DFT results

- Ni in Fm-3m, Pd substituting for Ni, 1 in 27: DFT (PBEsol) density of states within about 0.4 eV of the Fermi level 1.468 states/eV per atom, spin polarisation near the Fermi level -70.51 %, net spin moment of the cell 17.74 μB, largest spin moment on one atom 0.719 μB
- rhombohedral Hf₂CO (101̄0) surface in R3̄m, #166, 4.7 Å film: DFT (PBE) density of states within about 0.2 eV of the Fermi level 0.481 states/eV per atom
- CdCl2-type CoCl₂ in R3̄m, #166, freestanding sheet, 2 layers: DFT-LDA work function 5.82 eV
- tetragonal CdAlInTe₄ in I4̄, #82, neutral V_Cd, 35-atom cell, from the pure elements: MACE-MPA-0+D3(BJ) (machine-learned potential) formation energy 1.74 eV
- rhombohedral MgCdSnGeO₆ in R3, #146: PBE+D3(BJ) volume 11.2 Å³/atom
- rhombohedral GaAlP₂ (112̄0) surface in R3m, #160, 5.8 Å film: HSE06@PBE ionization potential 6.01 eV
- orthorhombic CdMg₃O₄ in Amm2, #38, Ag_Cd, 1 in 4: DFT (PBEsol) calculated widest gap near the Fermi level 1.096 eV, calculated gap between filled and empty levels 0.098 eV
- trigonal CoNiAs₂ (112̄0) surface in P3̄m1, #164, 7.2 Å film: SevenNet-l3i5 (machine-learned potential) surface energy 0.98 J/m2
- monoclinic MoCrSi₂ (001) surface in P2₁, #4, 9.4 Å film: r2SCAN meta-GGA work function 3.97 eV
- trigonal InAlAsP (112̄0) surface in P3m1, #156, 4.1 Å film: r2SCAN meta-GGA mean distance to the nearest neighbour 2.373 Å, distance between the film's outermost nuclei 2.493 Å, shortest distance between two atoms 2.307 Å
- orthorhombic La₃Ag₄Sn₄ in Immm, #71: DFT (PBEsol) volume 24.4 Å³/atom
- rhombohedral Zr₄WC₅ in R3̄m, #166: r2SCAN meta-GGA density of states within about 0.4 eV of the Fermi level 0.207 states/eV per atom
- IrCoGeSi in P21, (001) surface, 4.8 Å film: DFT (PBE) work function 4.66 eV
- Heusler Co₂FeSi (110) surface, 7.9 Å film: DFT (PBE) surface energy 1.90 J/m2
- trigonal InGaPSb (112̄0) surface in P3m1, #156, 8.4 Å film: DFT (PBEsol) mean distance to the nearest neighbour 2.487 Å, distance between the film's outermost nuclei 7.610 Å, shortest distance between two atoms 2.345 Å
- monoclinic AlNbAs₂Br₂ in Pm, #6, freestanding sheet, 2 layers: WC (remark: doubtful) electron affinity 5.22 eV